Computed values

formula & space group & method & result \\
\hline
AlAg$_{4}$ & I4/m, #87 & DFT (r2SCAN) & electrons per atom (filled shells, Ag 4d) 9.8; band centre from the Fermi level (filled shells, Ag 4d) -5.14 eV; electrons per atom (filled shells, Al 3p) 2.7; band centre from the Fermi level (filled shells, Al 3p) -3.42 eV \\
Mo$_{2}$PaSrO$_{8}$ & I$\bar{4}$, #82 & r2SCAN+U & hole mass (in the ab plane) 3.8 m_e; hole mass (along c) 16 m_e \\
Ga$_{2}$Pt$_{3}$NiSc$_{2}$ & P3m1, #156 & DFT (r2SCAN) & plasma frequency 4.54 eV; rms Fermi velocity 4.47 ×10⁵ m/s; resistivity times mean free path 12.2 ×10⁻¹⁶ Ω m²; lowest plasma frequency 3.48 eV; highest plasma frequency 4.99 eV; resistivity times mean free path along best axis 10.2 ×10⁻¹⁶ Ω m² \\
LaPt4Si & Cmcm & DFT (r2SCAN) & reflectance (450 nm) 52 %; reflectance (550 nm) 54 %; reflectance (633 nm) 54 %; reflectance (650 nm) 54 % \\